First-principles data

formula & space group & theory & DD-r²SCANH E$_g$(min. direct) − E$_g$(fundamental) [eV] \\
\hline
BaH$_3$NaPd & No. 194 & DD-r2SCANH with spin-orbit coupling & 0.40 \\
Cs$_2$F$_6$Si & No. 225 & DD-r2SCANH with spin-orbit coupling & 0.05 \\
Al3B2P5O20 & C2 & DD-r2SCANH & 0.04 \\
1:2 ordered perovskite Ba$_3$CaO$_9$Ta$_2$ & - & DD-r2SCANH with spin-orbit coupling & 0.15 \\
wurtzite-stannite Cu$_2$GeS$_4$Zn & No. 31 & DD-r2SCANH with spin-orbit coupling & 0.00 \\
CsLuS$_2$ & No. 166 & DD-r2SCANH with spin-orbit coupling & 0.79 \\
BaCu$_7$K$_3$S$_6$ & No. 12 & DD-r2SCANH with spin-orbit coupling & 0.00 \\
BaLu$_2$O$_4$ & No. 63 & DD-r2SCANH with spin-orbit coupling & 0.00 \\
NaORb & No. 63 & DD-r2SCANH with spin-orbit coupling & 0.12 \\
N$_6$NbReY$_2$ & No. 7 & DD-r2SCANH with spin-orbit coupling & 0.02 \\
CaF$_6$Sr$_2$ & No. 139 & DD-r2SCANH with spin-orbit coupling & 0.11 \\
Ge$_2$N$_3$Na & No. 36 & DD-r2SCANH with spin-orbit coupling & 0.14 \\
LiLuO$_2$ & No. 62 & DD-r2SCANH with spin-orbit coupling & 0.00 \\
Cs$_3$HO$_8$S$_2$ & No. 12 & DD-r2SCANH with spin-orbit coupling & 0.00 \\
Ag$_2$Cs$_2$Te$_4$Zr & No. 21 & DD-r2SCANH with spin-orbit coupling & 0.35 \\
SrS2 & I4/mcm & DD-r2SCANH with spin-orbit coupling & 0.71 \\
BrF$_4$Na & No. 140 & DD-r2SCANH with spin-orbit coupling & 0.00 \\
PbSnO2 & Pc & DD-r2SCANH with spin-orbit coupling & 0.74 \\
O$_2$Sr & No. 139 & DD-r2SCANH with spin-orbit coupling & 0.00 \\
O$_9$P$_3$RbZn & No. 146 & DD-r2SCANH with spin-orbit coupling & 0.27 \\
Si3ON3H & P21 & DD-r2SCANH & 0.08 \\
Al$_4$Lu$_3$O$_{12}$Y & No. 6 & DD-r2SCANH with spin-orbit coupling & 0.05 \\
O$_2$Rb$_2$ & No. 71 & DD-r2SCANH with spin-orbit coupling & 0.09 \\
Ba$_2$IN & No. 166 & DD-r2SCANH with spin-orbit coupling & 0.00 \\